First-principles data

With scalar-relativistic ωB97M-V, we obtain for an isolated neutral Ca–Ga atom pair (lowest state found, head-on (180° c.m. scattering), c.m. energies) (remark: not checked against measurements) a distance of closest approach (at 1 eV) of 2.288 Å, a distance of closest approach (at 3 eV) of 1.989 Å, a distance of closest approach (at 10 eV) of 1.625 Å, a distance of closest approach (at 30 eV) of 1.304 Å, a distance of closest approach (at 100 eV) of 0.998 Å and a distance of closest approach (at 300 eV) of 0.737 Å. With scalar-relativistic CCSD(T), we obtain for an isolated neutral Zn–Sr atom pair (lowest state found, head-on (180° c.m. scattering), c.m. energies) (remark: not checked against measurements) a distance of closest approach (at 1 eV) of 2.670 Å, a distance of closest approach (at 3 eV) of 2.246 Å, a distance of closest approach (at 100 eV) of 1.059 Å, a distance of closest approach (at 300 eV) of 0.817 Å, a distance of closest approach (at 1000 eV) of 0.606 Å and a distance of closest approach (at 3000 eV) of 0.4216 Å. Calculations on an isolated neutral Nb–Mo atom pair (lowest state found, head-on (180° c.m. scattering), c.m. energies) with scalar-relativistic MP2 (remark: not checked against measurements; less sure, as one determinant describes the pair poorly; far from CCSD(T), as second order isn't enough) yield a distance of closest approach (at 1 eV) of 1.535 Å, a distance of closest approach (at 3 eV) of 1.509 Å and a distance of closest approach (at 10 eV) of 1.434 Å. With scalar-relativistic MP2, we obtain for an isolated neutral Na–Pt atom pair (lowest state found, head-on (180° c.m. scattering), c.m. energies) (remark: not checked against measurements; lacks spin-orbit coupling, which matters here) a distance of closest approach (at 1 eV) of 1.830 Å, a distance of closest approach (at 3 eV) of 1.704 Å, a distance of closest approach (at 10 eV) of 1.485 Å, a distance of closest approach (at 30 eV) of 1.260 Å and a distance of closest approach (at 100 eV) of 1.000 Å. With scalar-relativistic Hartree-Fock, we obtain for an isolated neutral S–Re atom pair (lowest state found, head-on (180° c.m. scattering), c.m. energies) (remark: not checked against measurements) a distance of closest approach (at 300 eV) of 0.822 Å, a distance of closest approach (at 1000 eV) of 0.584 Å and a distance of closest approach (at 3000 eV) of 0.4123 Å. Calculations on an isolated neutral Te–La atom pair (lowest state found, head-on (180° c.m. scattering), c.m. energies) with scalar-relativistic ωB97M-V (remark: not checked against measurements) yield a distance of closest approach (at 1000 eV) of 0.747 Å and a distance of closest approach (at 3000 eV) of 0.537 Å. Calculations on an isolated neutral Si–Ta atom pair (lowest state found, head-on (180° c.m. scattering), c.m. energies) with scalar-relativistic PBE0 (remark: not checked against measurements) yield a distance of closest approach (at 300 eV) of 0.792 Å, a distance of closest approach (at 1000 eV) of 0.560 Å and a distance of closest approach (at 3000 eV) of 0.3913 Å. With scalar-relativistic LDA, we obtain for an isolated neutral C–Rh atom pair (lowest state found, head-on (180° c.m. scattering), c.m. energies) (remark: not checked against measurements) a distance of closest approach (at 1000 eV) of 0.4045 Å and a distance of closest approach (at 3000 eV) of 0.2614 Å. Calculations on an isolated neutral He–Cl atom pair (lowest state found, head-on (180° c.m. scattering), c.m. energies) with scalar-relativistic MP2 (remark: not checked against measurements) yield a distance of closest approach (at 1 eV) of 1.732 Å, a distance of closest approach (at 3 eV) of 1.416 Å, a distance of closest approach (at 10 eV) of 1.056 Å, a distance of closest approach (at 30 eV) of 0.760 Å, a distance of closest approach (at 100 eV) of 0.531 Å and a distance of closest approach (at 300 eV) of 0.3495 Å. With scalar-relativistic MP2, we obtain for an isolated pair of neutral Fe and Pb atoms (lowest electronic state found, head-on collision, by centre-of-mass energy) (remark: not checked against measurements; lacks spin-orbit coupling, which matters here; less sure, as one determinant describes the pair poorly) a distance of closest approach (at 10 eV) of 1.676 Å and a distance of closest approach (at 30 eV) of 1.433 Å. Calculations on an isolated pair of neutral Ti and Ge atoms (lowest electronic state found, head-on collision, by centre-of-mass energy) with scalar-relativistic LDA (remark: not checked against measurements) yield a distance of closest approach (at 1 eV) of 1.696 Å, a distance of closest approach (at 3 eV) of 1.623 Å, a distance of closest approach (at 10 eV) of 1.464 Å, a distance of closest approach (at 30 eV) of 1.252 Å, a distance of closest approach (at 100 eV) of 0.995 Å and a distance of closest approach (at 300 eV) of 0.754 Å. Calculations on an isolated neutral Mn–I atom pair (lowest state found, head-on (180° c.m. scattering), c.m. energies) with scalar-relativistic PBE0 (remark: not checked against measurements) yield a distance of closest approach (at 1 eV) of 1.941 Å, a distance of closest approach (at 3 eV) of 1.838 Å, a distance of closest approach (at 10 eV) of 1.643 Å, a distance of closest approach (at 30 eV) of 1.410 Å, a distance of closest approach (at 100 eV) of 1.122 Å and a distance of closest approach (at 300 eV) of 0.868 Å. Calculations on an isolated pair of neutral As and Zr atoms (lowest electronic state found, head-on collision, by centre-of-mass energy) with scalar-relativistic PBE0 (remark: not checked against measurements) yield a distance of closest approach (at 1 eV) of 1.830 Å, a distance of closest approach (at 3 eV) of 1.761 Å, a distance of closest approach (at 10 eV) of 1.610 Å, a distance of closest approach (at 30 eV) of 1.391 Å, a distance of closest approach (at 100 eV) of 1.110 Å and a distance of closest approach (at 300 eV) of 0.853 Å. With scalar-relativistic PBE0, we obtain for an isolated neutral Na–Ga atom pair (lowest state found, head-on (180° c.m. scattering), c.m. energies) (remark: not checked against measurements) a distance of closest approach (at 1 eV) of 2.069 Å, a distance of closest approach (at 3 eV) of 1.800 Å, a distance of closest approach (at 10 eV) of 1.431 Å, a distance of closest approach (at 30 eV) of 1.136 Å, a distance of closest approach (at 100 eV) of 0.876 Å and a distance of closest approach (at 300 eV) of 0.656 Å. Calculations on an isolated neutral He–Ba atom pair (lowest state found, head-on (180° c.m. scattering), c.m. energies) with scalar-relativistic PBE0 (remark: not checked against measurements) yield a distance of closest approach (at 1000 eV) of 0.2951 Å and a distance of closest approach (at 3000 eV) of 0.1714 Å. Calculations on an isolated neutral Be–Ar atom pair (lowest state found, head-on (180° c.m. scattering), c.m. energies) with scalar-relativistic MP2 (remark: not checked against measurements) yield a distance of closest approach (at 1000 eV) of 0.2717 Å and a distance of closest approach (at 3000 eV) of 0.1473 Å. With scalar-relativistic LDA, we obtain for an isolated neutral Ti–Hg atom pair (lowest state found, head-on (180° c.m. scattering), c.m. energies) (remark: not checked against measurements) a distance of closest approach (at 1000 eV) of 0.644 Å and a distance of closest approach (at 3000 eV) of 0.4587 Å. Calculations on an isolated neutral P–Cd atom pair (lowest state found, head-on (180° c.m. scattering), c.m. energies) with scalar-relativistic MP2 (remark: not checked against measurements) yield a distance of closest approach (at 1 eV) of 2.069 Å, a distance of closest approach (at 3 eV) of 1.836 Å, a distance of closest approach (at 10 eV) of 1.566 Å, a distance of closest approach (at 30 eV) of 1.301 Å, a distance of closest approach (at 100 eV) of 1.020 Å and a distance of closest approach (at 300 eV) of 0.793 Å. With scalar-relativistic r2SCAN, we obtain for an isolated neutral Li–Na atom pair (lowest state found, head-on (180° c.m. scattering), c.m. energies) (remark: not checked against measurements) a distance of closest approach (at 1 eV) of 1.784 Å, a distance of closest approach (at 3 eV) of 1.421 Å, a distance of closest approach (at 10 eV) of 1.047 Å, a distance of closest approach (at 30 eV) of 0.795 Å, a distance of closest approach (at 100 eV) of 0.552 Å and a distance of closest approach (at 300 eV) of 0.332 Å. With scalar-relativistic ωB97M-V, we obtain for an isolated neutral Na–Re atom pair (lowest state found, head-on (180° c.m. scattering), c.m. energies) (remark: not checked against measurements; lacks spin-orbit coupling, which matters here) a distance of closest approach (at 1 eV) of 2.232 Å, a distance of closest approach (at 3 eV) of 1.939 Å, a distance of closest approach (at 10 eV) of 1.579 Å, a distance of closest approach (at 30 eV) of 1.287 Å and a distance of closest approach (at 100 eV) of 0.993 Å. With scalar-relativistic LDA, we obtain for an isolated neutral Ru–Rh atom pair (lowest state found, head-on (180° c.m. scattering), c.m. energies) (remark: not checked against measurements) a distance of closest approach (at 1000 eV) of 0.688 Å and a distance of closest approach (at 3000 eV) of 0.4901 Å. Calculations on an isolated pair of neutral O and Ru atoms (lowest electronic state found, head-on collision, by centre-of-mass energy) with scalar-relativistic CCSD(T) (remark: not checked against measurements) yield a distance of closest approach (at 1 eV) of 1.297 Å, a distance of closest approach (at 3 eV) of 1.254 Å, a distance of closest approach (at 10 eV) of 1.156 Å, a distance of closest approach (at 30 eV) of 1.012 Å, a distance of closest approach (at 100 eV) of 0.819 Å and a distance of closest approach (at 300 eV) of 0.641 Å. Calculations on an isolated neutral K–W atom pair (lowest state found, head-on (180° c.m. scattering), c.m. energies) with scalar-relativistic ωB97M-V (remark: not checked against measurements) yield a distance of closest approach (at 300 eV) of 0.842 Å, a distance of closest approach (at 1000 eV) of 0.606 Å and a distance of closest approach (at 3000 eV) of 0.4298 Å. With scalar-relativistic ωB97M-V, we obtain for an isolated neutral Ga–Bi atom pair (lowest state found, head-on (180° c.m. scattering), c.m. energies) (remark: not checked against measurements; lacks spin-orbit coupling, which matters here) a distance of closest approach (at 1 eV) of 2.034 Å, a distance of closest approach (at 3 eV) of 1.898 Å, a distance of closest approach (at 10 eV) of 1.674 Å, a distance of closest approach (at 30 eV) of 1.435 Å and a distance of closest approach (at 100 eV) of 1.164 Å.